{"formula": "trigonal ZrTe2", "sg": "P-3m1", "xc": "r2SCAN", "rms Fermi velocity [10⁵ m/s]": 5.23, "ωp,a [eV]": 2.92, "ωp,b [eV]": 2.92, "c-axis plasma frequency [eV]": 1.71}
{"formula": "hexagonal AuSi", "sg": "P63/mmc", "xc": "r2SCAN", "rms Fermi velocity [10⁵ m/s]": 10.50, "ωp,a [eV]": 7.38, "ωp,b [eV]": 7.38, "c-axis plasma frequency [eV]": 7.52}
{"formula": "Y4Zn3Ga", "sg": "Pmm2", "xc": "r2SCAN", "rms Fermi velocity [10⁵ m/s]": 3.72, "ωp,a [eV]": 4.55, "ωp,b [eV]": 3.17, "c-axis plasma frequency [eV]": 1.95}
{"formula": "monoclinic Mg2PtSi2", "sg": "C2/m", "xc": "r2SCAN", "rms Fermi velocity [10⁵ m/s]": 7.37, "ωp,a [eV]": 3.60, "ωp,b [eV]": 5.65, "c-axis plasma frequency [eV]": 3.52}
{"formula": "tetragonal LuCu4Al8", "sg": "I4/mmm", "xc": "r2SCAN", "rms Fermi velocity [10⁵ m/s]": 6.67, "ωp,a [eV]": 4.43, "ωp,b [eV]": 4.43, "c-axis plasma frequency [eV]": 4.61}
{"formula": "rhombohedral MgIn5S8", "sg": "R-3m", "xc": "r2SCAN", "rms Fermi velocity [10⁵ m/s]": 6.27, "ωp,a [eV]": 2.75, "ωp,b [eV]": 2.75, "c-axis plasma frequency [eV]": 3.14}
{"formula": "Zr3In", "sg": "Pm-3m", "xc": "r2SCAN", "rms Fermi velocity [10⁵ m/s]": 4.28, "ωp,a [eV]": 3.81, "ωp,b [eV]": 3.81, "c-axis plasma frequency [eV]": 3.81}
{"formula": "monoclinic NbMo4", "sg": "C2/m", "xc": "r2SCAN", "rms Fermi velocity [10⁵ m/s]": 8.58, "ωp,a [eV]": 7.65, "ωp,b [eV]": 7.55, "c-axis plasma frequency [eV]": 7.79}
{"formula": "SrRhBi", "sg": "P21/c", "xc": "r2SCAN", "rms Fermi velocity [10⁵ m/s]": 3.86, "ωp,a [eV]": 2.27, "ωp,b [eV]": 1.92, "c-axis plasma frequency [eV]": 1.82}
{"formula": "tetragonal Tc5Si3", "sg": "I4/mcm", "xc": "r2SCAN", "rms Fermi velocity [10⁵ m/s]": 2.32, "ωp,a [eV]": 2.47, "ωp,b [eV]": 2.47, "c-axis plasma frequency [eV]": 3.67}
{"formula": "orthorhombic CaAg2Al", "sg": "Pnma", "xc": "r2SCAN", "rms Fermi velocity [10⁵ m/s]": 5.26, "ωp,a [eV]": 2.23, "ωp,b [eV]": 4.21, "c-axis plasma frequency [eV]": 3.22}
{"formula": "triclinic Pd4Ge", "sg": "P-1", "xc": "r2SCAN", "rms Fermi velocity [10⁵ m/s]": 5.56, "ωp,a [eV]": 5.07, "ωp,b [eV]": 5.00, "c-axis plasma frequency [eV]": 5.10}